Simulation summary

[hybrid DFT (HSE06)] alpha-Al2O3 (R-3c), Ni on Al's site, in its lowest form at each charge (remark: the supercell may bias an open shell's anisotropy; not checked against measurements): slope of the formation energy with tensile biaxial strain in the (001) plane (charge -1, Fermi level at the valence band top) = -205 meV/%, slope of the formation energy with tensile strain under uniaxial stress along [100] (charge -1, Fermi level at the valence band top) = -72 meV/%
[B2GP-PLYP-D3(BJ)//ωB97X-D3(BJ)] dissociative ionization of gas-phase GeCl2(NH2)2 by electron impact to give GeCl(NH2)2⁺ + Cl + 2e⁻ (remark: not checked against measurements): thermochemical threshold energy at 0 K = 10.88 eV
[optB88-vdW//r2SCAN+rVV10] amorphous Si2N2O with surface coverages of 1.7 nm⁻² for NH2, 3.4 nm⁻² for OH and 3.4 nm⁻² for NH, SnCl4 adsorbed, 1.18 nm² surface unit cell (remark: not checked against measurements; one patch of a glass that a learned potential made; the slab has a lower form): molecular adsorption energy (negative if bound) = -1.29 eV
[r2SCAN ΔSCF on r2SCAN+rVV10 geometries] a-InGaZnO4 functionalized with OH at 6.9 groups/nm², C atom (bonded to H and 2 C, and to Ga of the surface) of intact adsorbed InCp, surface coverage 0.86 nm⁻² (remark: not checked against measurements; one small patch, and a learned potential made the glass; the surface is metastable, as it has a lower form; partly dissociated, with a bond stretched by over 18%): core-level C 1s binding-energy shift (relative to C bonded to H, 2 C and In in gaseous InCp) = -1.26 eV, initial-state part of the C 1s shift (relative to C bonded to H, 2 C and In in gaseous InCp) = -0.06 eV, final-state (screening) part of the C 1s shift (relative to C bonded to H, 2 C and In in gaseous InCp) = -1.20 eV
[DFT (PBEsol)] fully passivated Ge(100)-2×1 with one OH on each dimer atom along one side of the row and one H on each along the other, band of the C-H stretch of CH2 bonded to C and N (mixed with the symmetric C-H stretch of CH3 bonded to N; the lower in wavenumber of 2 such; one mode per cell) at the reacting site after the step O-H* + Hf(NEtMe)4 → O-Hf(NEtMe)3* + HNEtMe, 1.3 nm² supercell (remark: not checked against measurements; the product may have lower forms): infrared intensity (per cell, field normal to the surface) = 6.8 km/mol
[r2SCAN+rVV10] amorphous SiCN:H dielectric whose H atomic fraction is 39% (represented by Si36N22C28H54), reaction Si-N + CH3OH → Si-OCH3 + H-N of one molecule with one Si-N bond, one representative scissile bond of 1.72 Å making angles of 113° and 121° at N, first shells: 2 N and 2 C around the attacked Si, 3 Si around the leaving N (remark: the glass is a bond-switching model; the attacked bond doesn't fully break): zero-point correction to the transition-state energy (relative to the free gas and the empty glass) = -0.05 eV, zero-point correction to the reaction energy (from the free gas and the empty glass) = 0.06 eV
[r2SCAN-D4//PBE0-D3(BJ)] gas-phase reaction Zr(NMe2)3(OtBu) → Zr(NMe2)3(OH) + Me2C=CH2 (remark: not checked against measurements): activation enthalpy at 298 K (one step) = 233.1 kJ/mol
[optB88-vdW//rev-vdW-DF2] reaction Rh(EtCp)(chd)* → Rh(cyclo[CH2CHCHCHCHCH])(EtCp)* + H* on Rh(211), chd: 1,3-cyclohexadiene (remark: this method puts whole depositions too far uphill; a bond is so stretched that an adsorbate may be little more than its pieces): reaction energy (each species adsorbed separately) = -1.62 eV
[PBE0-D3(BJ)//ωB97X-D3(BJ)] Cl⁻ formation from gaseous SnClBr3 by electron-induced ion-pair dissociation, leaving SnBr3⁺ (remark: not checked against measurements): thermochemical threshold energy at 0 K = 8.14 eV
[ωB97M-V//ωB97X-D3(BJ)] gaseous GeCl2(OH)2, name: dichlorodihydroxygermane (remark: not checked against measurements): vertical ionization energy = 11.92 eV, adiabatic ionization energy = 11.15 eV, adiabatic electron affinity = 1.37 eV, anion vertical detachment energy = 3.46 eV
[RPBE//rev-vdW-DF2] the reaction Ta(N(CH3)2)3* → Ta(N(CH3)2)2* + N(CH3)2* on Si-terminated TaSi2(10-12) (remark: this method puts whole depositions too far uphill): reaction energy (each species adsorbed separately) = -0.43 eV
[ωB97M-V//ωB97X-D3(BJ)] gaseous TiHCl3, name: trichlorohydridotitanium (remark: not checked against measurements): vertical ionization energy = 11.96 eV, adiabatic ionization energy (the cation is rearranged) = 8.94 eV, vertical electron affinity = 2.13 eV, adiabatic electron affinity = 2.70 eV, anion vertical detachment energy = 3.14 eV
[rev-vdW-DF2] CHOH adsorbed on Mo(110) (remark: some starts fell apart, so it may be short-lived): shortest bond from adsorbate C to surface Mo = 2.11 Å, shortest bond from adsorbate H to surface Mo = 2.05 Å, shortest bond from adsorbate O to surface Mo = 2.28 Å, C-H bond length within the adsorbate = 1.16 Å, C-O bond length within the adsorbate = 1.45 Å, O-H bond length within the adsorbate = 0.98 Å
[DFT (r2SCAN)] wurtzite Al0.75Sc0.25N containing 8.33 at.% gallium relative to total cations, (0001) epitaxial film, +1% biaxial strain, alloy modeled by one Al32Sc12Ga4N48 SQS (remark: not checked against measurements): lattice constant a = 3.259 Å, lattice constant c = 4.988 Å
[rev-vdW-DF2] SiH4/RuO2(110), clean surface, not dissociated, surface concentration 0.85E14 cm-2 (remark: at best metastable, as a reacted form is lower in r2SCAN+rVV10): shortest bond from adsorbate H to surface Ru = 1.74 Å
[HSE06 + Boltzmann transport with a constant mean free path] Ta5N6 (P63/mcm), r2SCAN structure (remark: the same calculation in r2SCAN missed its lab check; a component's sign depends on the scattering that is assumed): ordinary weak-field Hall coefficient at 295 K (negative if electron-like) (field along a) = -6.80 ×10⁻¹⁰ m³/C, ordinary weak-field Hall coefficient at 295 K (negative if electron-like) (field along c) = 2.81 ×10⁻¹⁰ m³/C, ordinary weak-field Hall coefficient at 295 K (negative if electron-like) (averaged over directions) = -3.60 ×10⁻¹⁰ m³/C
[r2SCAN ΔSCF] amorphous Al2O3 layer contacted on both sides by Ru(0001), Al atom (bonded to 4 O at 1.74 to 1.77 Å; 4.4 Å into the amorphous Al2O3 from the electrode's outer plane) in a stack (remark: atoms' shifts narrowly missed their lab check; one small model of the interface; the stack has a lower, rebuilt form; the oxide's binding energies are probably too high): core-level Al 2p binding energy (from the Fermi level, calibrated to one measured line) = 75.12 eV
[ωB97X-D3(BJ)] gaseous MoOBr⁺, triplet, cation of: bromooxomolybdenum: Mo-O distance = 1.610 Å, Mo-Br distance = 2.337 Å, Br-Mo-O angle = 118 degrees
[CCSD(T)//ωB97X-D3(BJ)] the gas-phase dissociative ionization e⁻ + RuEt(CO)2 → RuEt(CO)⁺ (rearranged) + CO + 2 e⁻ (remark: not checked against measurements; a ground state's spin is unsure): thermochemical threshold energy at 0 K = 8.72 eV
[HSE06 on r2SCAN+rVV10 geometries] zinc-blende-type AlN alloyed with In at a cation fraction of 16.7%, relaxed lattice parameters and positions (zero stress), one Al40In8N48 SQS, no configurational averaging (remark: not checked against measurements): energy relative to the wurtzite phase = 56.1 meV per formula unit
[rev-vdW-DF2] reaction Ru(acac)3(g) + 3/2 BH3(g) → Ru(s) + 3/2 BH2OC(CH3)(CHC(CH3)(O))(g) + 3/2 Hacac(g), Hacac: acetylacetone (enol), acac: acetylacetonate (remark: this method missed its lab check, putting depositions too far uphill): electronic reaction energy = -3.78 eV, reaction free energy with each gas at 1 bar (200 °C) = -4.16 eV, reaction free energy with each gas at 1 bar (300 °C) = -4.26 eV, reaction free energy with each gas at 1 bar (400 °C) = -4.35 eV
[harmonic transition-state theory on RPBE//rev-vdW-DF2] CH2NH* → CH2N* + H* on Co(0001): log10 of the forward rate constant in s⁻¹ (200 °C) = 6.2, log10 of the forward rate constant in s⁻¹ (300 °C) = 7.4, log10 of the forward rate constant in s⁻¹ (400 °C) = 8.3, log10 of the backward rate constant in s⁻¹ (300 °C, per site at unit coverages) = 2.8, log10 of the reaction probability per collision from the gas (300 °C) = -5.5
[hybrid DFT (HSE06)] monoclinic hafnium(IV) oxide (No. 14), W interstitial, charge +3, spin 1/2, about C1 symmetry, nucleus: W with 7 O at 2.03 to 2.28 Å and 1 Hf at 2.52 Å, part of the defect and with the most spin: net spin on the atom (in its Voronoi cell) = 0.623 electrons, net s spin on the atom (in its PAW sphere) = 0.051 electrons, net p spin on the atom (in its PAW sphere) = 0.005 electrons, net d spin on the atom (in its PAW sphere) = 0.554 electrons
[B2GP-PLYP-D3(BJ)//ωB97X-D3(BJ)] dissociative attachment process e + SiHBrI → I⁻ + SiHBr in the gas phase (remark: not checked against measurements): thermochemical threshold energy at 0 K = -0.95 eV
[PBE0-D3(BJ)/SMD//B3LYP-D4] aqueous-phase reaction between B(OH)2(NHBH2) and HF forming BH2(NH2) and BF(OH)2, 1 M undissociated species in pure water, implicit solvent only (remark: ωB97M-V favors borates' fluorination far too much, to judge by measurements; the continuum hydrates HF too weakly): Gibbs energy of reaction at 25 °C = -58.0 kJ/mol
[RPBE on rescaled PBEsol geometries] Ir (Fm-3m), (112) surface, unreconstructed, vicinal to (111) (remark: not checked against measurements): work function = 5.12 eV [experiment: Ir (fcc, Fm-3m): work function = 5.27 eV (298 K)]
[DFT (r2SCAN)] amorphous InGaZnO_x (In/Ga/Zn molar ratio 1/4/1), O atom (bonded to 1 In and 2 Ga; 3.56 Å from the defect) at interstitial H (charge -1; as H on metal; nearest metals Ga at 1.6 Å, Ga at 2.9 Å, Ga at 3.1 Å, In at 3.2 Å and In at 3.2 Å) (remark: not checked against measurements; a learned potential made the glass; usually not the lowest form at this charge; includes a lasting rearrangement of the glass; without the cell's charged background, about 0.2 eV higher per unit of positive charge; with the core hole its sign may differ): initial-state O 1s binding-energy shift (relative to its element's mean in the defect-free film) = -0.15 eV, initial-state O 1s binding-energy shift (relative to the same atom without the defect) = -0.18 eV
[DFT (r2SCAN)] gallium mononitride (No. 186), In_Ga at the (0001) I2 stacking fault, charge state 0: Bader charge of In (on the site nearest the fault plane) = 1.56 e, distance from In to its nearest atom (on the site nearest the fault plane) = 2.105 Å, Bader charge of In (far from the fault) = 1.58 e, distance from In to its nearest atom (far from the fault) = 2.106 Å, relaxation volume (far from the fault) = 7.5 Å³
[RPBE ΔSCF on r2SCAN+rVV10 geometries] Si-terminated bare CoSi2(111) surface (outermost trilayer Si-Co-Si), C atom (in C4H12NSi; bonded to 2 H, N and C; one of 2 alike) of reacted SiH3(NEt2) (split into C4H12NSi (on Co and Si) and H (on Co and Si)), surface coverage 0.91 nm⁻² (remark: its lab check passed, but had no case like this; other products may be lower): core-level C 1s binding energy (from the Fermi level, calibrated to one measured line) = 285.62 eV
[DFT (LDA)] intermediate state of parallel-stacked bilayer InSe midway between the AbbA BccB and AbbA CaaC configurations, bottom-up stacking notation, uppercase anions, clamped-ion calculation in an external out-of-plane field D/ε0 (up is positive) (remark: not checked against measurements): energy relative to AbbA BccB stacking at -2 V/nm = 21.25 meV per unit cell, energy relative to AbbA BccB stacking at -1 V/nm = 21.23 meV per unit cell, energy relative to AbbA BccB stacking at -0.4 V/nm = 21.20 meV per unit cell, energy relative to AbbA BccB stacking at 0 V/nm = 21.16 meV per unit cell, energy relative to AbbA BccB stacking at 0.4 V/nm = 21.11 meV per unit cell, energy relative to AbbA BccB stacking at 1 V/nm = 21.02 meV per unit cell
[ωB97M-V//r2SCAN+rVV10] amorphous SiO2 with 4.1 OH per nm², reaction O-H* + Si(NCO)4 → O-Si(NCO)3* + HNCO, 1.45 nm² cell (remark: r2SCAN+rVV10 missed its lab check on barriers; one patch of a glass that a learned potential made; the adsorbed and transition states count from slightly different forms of the surface; the slab has a lower form): activation barrier (from the adsorbed state) = 1.57 eV
[rev-vdW-DF2] otherwise hydrogen-saturated 2×1 silicon (001) surface, band of the twist of SiH2 bonded to Cl and Si (one mode per cell) at the reacting site after the step SiH2Cl2(g) → SiH2Cl* + Cl* (at the two atoms of one dimer (bare Si and bare Si)), 2.4 nm² supercell (remark: the product may have lower forms): harmonic wavenumber = 662 cm-1